Computed values

A Ni atom occupying a Ga lattice site in GaN (charge 0, spin 3/2, about C3v symmetry, nucleus: Ga with 4 N at 1.95 Å, 5.51 Å from the atom with the most spin, mean of 3 alike) was studied in r2SCAN on HSE06 geometries, where its nuclear quadrupole coupling constant (NQCC) of gallium-69 equals 2.06 MHz and its spin-up minus spin-down electron count in the atom's Voronoi cell equals 0.000 electrons.
A pair made of a Ga antisite on the Zn site and an In vacancy in ZnGaInO4 in No. 10 (Ga and Zn ordered in rows, charge -1, spin 1/2, on the In site with 6 O at a mean 2.19 Å, about Cs symmetry, nucleus: Ga with 5 O at 1.87 to 2.17 Å, 3.7 Å from the atom with the most spin, mean of 2 alike) was studied in PBEsol on HSE06 geometries, where its nuclear quadrupole coupling constant (NQCC) of gallium-69 equals 7.98 MHz and its spin-up minus spin-down electron count in the atom's Voronoi cell equals 0.000 electrons.
C on O's site next to a vacancy of O in beta-Ga2O3 in C2/m (charge +1, spin 1/2, on the O site with 3 Ga at a mean 1.91 Å and the O site with 4 Ga at a mean 2.01 Å, about Cs symmetry, nucleus: Ga with 4 O at 1.82 to 1.86 Å, 4.47 Å from the atom with the most spin, mean of 2 alike) was studied in HSE06 (remark: this charge is never the stable one), where its nuclear quadrupole coupling constant (NQCC) of gallium-69 equals 16.4 MHz, its quadrupolar asymmetry parameter η_Q equals 0.68, its spin-up minus spin-down electron count in the atom's Voronoi cell equals 0.003 electrons, its atomic s spin population ρ_s (PAW sphere) equals 0.001 electrons and its p-orbital spin population in the atom's PAW sphere equals 0.002 electrons.